DFT results

Formula  Space group  Functional  Result
HfCuZn₄  P4/mmm  r2SCAN meta-GGA  ε_2 at 3 eV excluding the intraband (Drude) term 16; ε_2 at 5 eV excluding the intraband (Drude) term 7.6
Ti₂Ge  P-62m  r2SCAN meta-GGA  ε_2 at 3 eV excluding the intraband (Drude) term 19; ε_2 at 5 eV excluding the intraband (Drude) term 11
LaScNi₄Ga₂  P-6m2  r2SCAN meta-GGA  ε_2 at 0.5 eV excluding the intraband (Drude) term 84; ε_2 at 0.75 eV excluding the intraband (Drude) term 35; ε_2 at 1 eV excluding the intraband (Drude) term 26; ε_2 at 1.25 eV excluding the intraband (Drude) term 21; ε_2 at 1.5 eV excluding the intraband (Drude) term 18; ε_2 at 2 eV excluding the intraband (Drude) term 16
TbRu4P12  Im-3  r2SCAN meta-GGA  ε_2 at 0.5 eV excluding the intraband (Drude) term 9.2; ε_2 at 0.75 eV excluding the intraband (Drude) term 13; ε_2 at 1 eV excluding the intraband (Drude) term 5.3; ε_2 at 1.25 eV excluding the intraband (Drude) term 4.9; ε_2 at 1.5 eV excluding the intraband (Drude) term 4.3; ε_2 at 2 eV excluding the intraband (Drude) term 12
HfAgAu4  C2/m  r2SCAN meta-GGA  ε_2 at 0.5 eV excluding the intraband (Drude) term 50; ε_2 at 0.75 eV excluding the intraband (Drude) term 27; ε_2 at 1 eV excluding the intraband (Drude) term 17; ε_2 at 1.25 eV excluding the intraband (Drude) term 13; ε_2 at 1.5 eV excluding the intraband (Drude) term 12; ε_2 at 2 eV excluding the intraband (Drude) term 13
Ti₄MnIr₃  I4/mmm  r2SCAN meta-GGA  ε_2 at 3 eV excluding the intraband (Drude) term 21; ε_2 at 5 eV excluding the intraband (Drude) term 15
Ag5AsS5  C2/m  r2SCAN meta-GGA  ε_2 at 3 eV excluding the intraband (Drude) term 8.3; ε_2 at 5 eV excluding the intraband (Drude) term 7.1
TiRu₃Ga₂  P4/mmm  r2SCAN meta-GGA  ε_2 at 3 eV excluding the intraband (Drude) term 27; ε_2 at 5 eV excluding the intraband (Drude) term 10
BaAu2AlSe4  I222  r2SCAN+rVV10  ε_2 at 3 eV excluding the intraband (Drude) term 3.8; ε_2 at 5 eV excluding the intraband (Drude) term 7.8
CaC12  P6/mmm  r2SCAN+rVV10  ε_2 at 0.5 eV excluding the intraband (Drude) term 21; ε_2 at 0.75 eV excluding the intraband (Drude) term 6.6; ε_2 at 1 eV excluding the intraband (Drude) term 2.3; ε_2 at 1.25 eV excluding the intraband (Drude) term 0.97; ε_2 at 1.5 eV excluding the intraband (Drude) term 0.53; ε_2 at 2 eV excluding the intraband (Drude) term 0.30
Mg₅Si₃  P4/ncc  r2SCAN meta-GGA  ε_2 at 0.5 eV excluding the intraband (Drude) term 37; ε_2 at 0.75 eV excluding the intraband (Drude) term 32; ε_2 at 1 eV excluding the intraband (Drude) term 18; ε_2 at 1.25 eV excluding the intraband (Drude) term 15; ε_2 at 1.5 eV excluding the intraband (Drude) term 19; ε_2 at 2 eV excluding the intraband (Drude) term 29
LaCuZn  C2/m  r2SCAN meta-GGA  ε_2 at 3 eV excluding the intraband (Drude) term 9.2; ε_2 at 5 eV excluding the intraband (Drude) term 6.4
LaAu  Pnma  r2SCAN meta-GGA  ε_2 at 0.5 eV excluding the intraband (Drude) term 81; ε_2 at 0.75 eV excluding the intraband (Drude) term 48; ε_2 at 1 eV excluding the intraband (Drude) term 43; ε_2 at 1.25 eV excluding the intraband (Drude) term 35; ε_2 at 1.5 eV excluding the intraband (Drude) term 22; ε_2 at 2 eV excluding the intraband (Drude) term 13
Y₅RuPd₄  P4/mmm  r2SCAN meta-GGA  ε_2 at 0.5 eV excluding the intraband (Drude) term 51; ε_2 at 0.75 eV excluding the intraband (Drude) term 26; ε_2 at 1 eV excluding the intraband (Drude) term 26; ε_2 at 1.25 eV excluding the intraband (Drude) term 24; ε_2 at 1.5 eV excluding the intraband (Drude) term 17; ε_2 at 2 eV excluding the intraband (Drude) term 9.9
SrAg₆In₄  P-6  r2SCAN meta-GGA  ε_2 at 0.5 eV excluding the intraband (Drude) term 112; ε_2 at 0.75 eV excluding the intraband (Drude) term 68; ε_2 at 1 eV excluding the intraband (Drude) term 41; ε_2 at 1.25 eV excluding the intraband (Drude) term 27; ε_2 at 1.5 eV excluding the intraband (Drude) term 16; ε_2 at 2 eV excluding the intraband (Drude) term 9.0
Zr₄AuC₂  Cmcm  r2SCAN meta-GGA  ε_2 at 0.5 eV excluding the intraband (Drude) term 51; ε_2 at 0.75 eV excluding the intraband (Drude) term 39; ε_2 at 1 eV excluding the intraband (Drude) term 31; ε_2 at 1.25 eV excluding the intraband (Drude) term 26; ε_2 at 1.5 eV excluding the intraband (Drude) term 19; ε_2 at 2 eV excluding the intraband (Drude) term 11
LaMg₂GaN  Cmcm  r2SCAN meta-GGA  ε_2 at 0.5 eV excluding the intraband (Drude) term 12; ε_2 at 0.75 eV excluding the intraband (Drude) term 15; ε_2 at 1 eV excluding the intraband (Drude) term 15; ε_2 at 1.25 eV excluding the intraband (Drude) term 12; ε_2 at 1.5 eV excluding the intraband (Drude) term 19; ε_2 at 2 eV excluding the intraband (Drude) term 14
BaMg₂Zn₂  I4/mmm  r2SCAN meta-GGA  ε_2 at 3 eV excluding the intraband (Drude) term 5.6; ε_2 at 5 eV excluding the intraband (Drude) term 2.8
ZnAl  P4/nmm  r2SCAN meta-GGA  ε_2 at 3 eV excluding the intraband (Drude) term 10; ε_2 at 5 eV excluding the intraband (Drude) term 1.5
SrZn₁₁Ga  C2/m  r2SCAN meta-GGA  ε_2 at 3 eV excluding the intraband (Drude) term 12; ε_2 at 5 eV excluding the intraband (Drude) term 3.2
Hf₂ZnSb  P2₁/m  r2SCAN meta-GGA  ε_2 at 0.5 eV excluding the intraband (Drude) term 30; ε_2 at 0.75 eV excluding the intraband (Drude) term 24; ε_2 at 1 eV excluding the intraband (Drude) term 20; ε_2 at 1.25 eV excluding the intraband (Drude) term 20; ε_2 at 1.5 eV excluding the intraband (Drude) term 19; ε_2 at 2 eV excluding the intraband (Drude) term 15
CaAgIn₃  I4mm  r2SCAN meta-GGA  ε_2 at 3 eV excluding the intraband (Drude) term 14; ε_2 at 5 eV excluding the intraband (Drude) term 2.5
Ti₈FeAg₃  P4/mmm  r2SCAN meta-GGA  ε_2 at 0.5 eV excluding the intraband (Drude) term 44; ε_2 at 0.75 eV excluding the intraband (Drude) term 38; ε_2 at 1 eV excluding the intraband (Drude) term 33; ε_2 at 1.25 eV excluding the intraband (Drude) term 33; ε_2 at 1.5 eV excluding the intraband (Drude) term 34; ε_2 at 2 eV excluding the intraband (Drude) term 30
EuPd2  Fd-3m  r2SCAN meta-GGA  ε_2 at 3 eV excluding the intraband (Drude) term 11; ε_2 at 5 eV excluding the intraband (Drude) term 6.5